| crystal | case | functional | remark | result |
|---|---|---|---|---|
| free-standing (001) slab of polar orthorhombic (Pca21) Hf₀.₅Zr₀.₅O₂ with 6 cation layers | polar axis c, Hf and Zr in alternate planes, 1×2 cell, with 2 × (OH⁻ added on the positive face and H⁺ added on the negative face), doped with 2 Gd for Hf and 1 O vacancy per 53 Å² cell, dopants in the middle layers | one-shot HSE06 on r²SCAN+rVV10 orbitals and geometries | not checked against measurements; the doped film is only metastable; sensitive to the arrangement of H; the k-mesh can miss a band edge; 4f levels left out | ionisation energy (polarization's positive face) 7.59 eV; ionisation energy (polarization's negative face) 6.43 eV; electron affinity (polarization's positive face) 2.46 eV; electron affinity (polarization's negative face) 1.30 eV; calculated band gap (counting any surface states) 5.14 eV |
| free-standing (112) slab of tetragonal (P42/nmc) Hf₀.₅Zr₀.₅O₂ with 3 cation layers | indices based on a 3.6 × 3.6 × 5.2 Å unit cell, Hf and Zr ordered on alternate planes, no adsorbates, symmetry fixed | one-shot HSE06 on r²SCAN+rVV10 orbitals and geometries | not checked against measurements; keeps its phase only while its symmetry is held; the k-mesh can miss a band edge | ionisation energy (mean of both faces) 6.71 eV; electron affinity (mean of both faces) 1.69 eV; calculated band gap (counting any surface states) 5.02 eV |
| a free-standing (0001) film of 2 cation layers cut from wurtzite (P63mc) ZnO | 2×2 cell, with 1 × (O²⁻ added on the positive face and O²⁻ taken off on the negative face) per 36 Å² cell, faces named by its polarization as cut | one-shot HSE06 on r²SCAN+rVV10 orbitals and geometries | not checked against measurements; the film left that phase as it relaxed, and what it became depends on the search; the phase may yet survive in DFT; the k-mesh can miss a band edge | ionisation energy (polarization's positive face) 6.58 eV; ionisation energy (polarization's negative face) 6.58 eV; electron affinity (polarization's positive face) 3.33 eV; electron affinity (polarization's negative face) 3.34 eV; calculated band gap (counting any surface states) 3.25 eV |
| unsupported 6-cation-layer ZrO₂ (010) slab cleaved from the antipolar Pbca phase | Miller indices referred to a 10.1 × 5.3 × 5.1 Å cell, 2 H₂O adsorbed per 51 Å² surface cell on each side | r²SCAN+rVV10 | not checked against measurements; sensitive to the arrangement of H; the k-mesh can miss a band edge | ionisation energy (mean of both faces) 7.09 eV; electron affinity (mean of both faces) 2.85 eV; calculated band gap (counting any surface states) 4.23 eV |
| substrate-free film with 6 layers of cations cut parallel to (001) from a theta-phase Al₂O₃ crystal (C2/m) | 11.8 x 2.9 x 5.6 Å reference cell for hkl, uncovered surfaces | one-shot HSE06 on r²SCAN+rVV10 orbitals and geometries | not checked against measurements; it may have no barrier to the lower form; only metastable; the k-mesh can miss a band edge | ionisation energy (mean of both faces) 7.65 eV; electron affinity (mean of both faces) 3.40 eV; calculated band gap (counting any surface states) 4.25 eV |
| free-standing (011) slab of polar orthorhombic (Pca21) HfO₂ with 8 cation layers | polarization along c, fluorine substituted for oxygen 2:1 on both surfaces, 3 O replaced per surface per 37 Å² cell | one-shot HSE06 on r²SCAN+rVV10 orbitals and geometries | this method missed its lab check; the k-mesh can miss a band edge | ionisation energy (from the bulk band edge, polarization's positive face) 9.15 eV; ionisation energy (from the bulk band edge, polarization's negative face) 10.30 eV |
| a free-standing (101) film of 6 cation layers cut from rutile (P42/mnm) SnO2 | with 1 × (O replaced by 2 F) on each face per 27 Å² cell | r²SCAN+rVV10 | the same calculation in HSE06 missed its lab check; the k-mesh can miss a band edge | ionisation energy (from the bulk band edge, mean of both faces) 9.11 eV |
| a free-standing (-111) film of 6 cation layers cut from monoclinic (P21/c) Hf0.5Zr0.5O2 | Hf and Zr in alternate planes, bare, doped with 2 Y for Hf and 1 O vacancy per 44 Å² cell, dopants in the outermost cation layer | one-shot HSE06 on r²SCAN+rVV10 orbitals and geometries | not checked against measurements; the k-mesh can miss a band edge | ionisation energy (face near the dopants) 6.46 eV; ionisation energy (far face) 7.59 eV; electron affinity (face near the dopants) 1.45 eV; electron affinity (far face) 2.57 eV; calculated band gap (counting any surface states) 5.02 eV |
| a free-standing (101) film of 6 cation layers cut from tetragonal (P42/nmc) HfO2 | indexed on a 3.6 × 3.6 × 5.2 Å cell, bare, doped with 1 Al for Hf and 1 interstitial H per 45 Å² cell, dopants in the middle layers | one-shot HSE06 on r²SCAN+rVV10 orbitals and geometries | not checked against measurements; the doped film is only metastable; the k-mesh can miss a band edge | ionisation energy (face with the higher vacuum level) 7.90 eV; ionisation energy (face with the lower vacuum level) 7.86 eV; electron affinity (face with the higher vacuum level) 2.12 eV; electron affinity (face with the lower vacuum level) 2.08 eV; calculated band gap (counting any surface states) 5.79 eV |
| 7-cation-layer α-Ga₂O₃(01-12) slab (corundum, R-3c) in vacuum | 5.0 x 5.0 x 13.4 Å reference cell for hkl, uncovered surfaces | one-shot HSE06 on r²SCAN+rVV10 orbitals and geometries | this method missed its lab check; the k-mesh can miss a band edge | ionisation energy (from the bulk band edge, face with the higher vacuum level) 9.41 eV; ionisation energy (from the bulk band edge, face with the lower vacuum level) 8.09 eV |
| free-standing rutile (P42/mnm) GeO₂(110) slab with 4 cation layers | 2×1 supercell, 5 H₂O adsorbed on each surface per 36 Å² cell | one-shot HSE06 on r²SCAN+rVV10 orbitals and geometries | this method missed its lab check; some molecules are loosely bound and turn easily; sensitive to the arrangement of H; the k-mesh can miss a band edge | ionisation energy (from the bulk band edge, mean of both faces) 6.43 eV |
| a free-standing (11-20) film of 10 cation layers cut from wurtzite (P63mc) GaN | at -2% biaxial strain, bare | r²SCAN+rVV10 | not checked against measurements; the k-mesh can miss a band edge | ionisation energy (mean of both faces) 6.00 eV; electron affinity (mean of both faces) 3.81 eV; calculated band gap (counting any surface states) 2.20 eV |
| free-standing (100) film of 4 cation layers cut from body-centred tetragonal (P42/mnm) AlN | 5.3 x 5.3 x 3.1 Å reference cell for hkl, uncovered surfaces | r²SCAN+rVV10 | not checked against measurements; the k-mesh can miss a band edge | ionisation energy (mean of both faces) 5.80 eV; electron affinity (mean of both faces) 2.16 eV; calculated band gap (counting any surface states) 3.64 eV |
| a free-standing (10-10) film of 3 cation layers cut from hexagonal (P-3m1) La2O3 | indexed on a 3.9 × 3.9 × 6.1 Å cell, bare | one-shot HSE06 on r²SCAN+rVV10 orbitals and geometries | this method missed its lab check; the k-mesh can miss a band edge | ionisation energy (from the bulk band edge, mean of both faces) 6.21 eV |
| a free-standing (-111) film of 6 cation layers cut from monoclinic (P21/c) ZrO2 | bare, doped with 1 Ti for Zr per 44 Å² cell, dopants in the middle layers | one-shot HSE06 on r²SCAN+rVV10 orbitals and geometries | not checked against measurements; the k-mesh can miss a band edge | ionisation energy (face with the higher vacuum level) 7.60 eV; ionisation energy (face with the lower vacuum level) 7.52 eV; electron affinity (face with the higher vacuum level) 2.77 eV; electron affinity (face with the lower vacuum level) 2.69 eV; calculated band gap (counting any surface states) 4.83 eV |
| unsupported MgO(100) film (NaCl structure, Fm-3m, 8 cation layers) | (2×2) surface cell, 1 extra O in peroxide form per face per 35 Å² | r²SCAN+rVV10 | not checked against measurements; the k-mesh can miss a band edge | ionisation energy (mean of both faces) 5.88 eV; electron affinity (mean of both faces) 1.71 eV; calculated band gap (counting any surface states) 4.17 eV |
| a free-standing (100) film of 6 cation layers cut from polar orthorhombic (Pca21) HfO2 | polar axis c, 1×2 cell, bare, doped with 1 Si for Hf per 51 Å² cell, dopants in the middle layers | one-shot HSE06 on r²SCAN+rVV10 orbitals and geometries | not checked against measurements; includes the doped film's leaving its phase; the k-mesh can miss a band edge | ionisation energy (face with the higher vacuum level) 8.43 eV; ionisation energy (face with the lower vacuum level) 8.34 eV; electron affinity (face with the higher vacuum level) 2.93 eV; electron affinity (face with the lower vacuum level) 2.84 eV; calculated band gap (counting any surface states) 5.50 eV |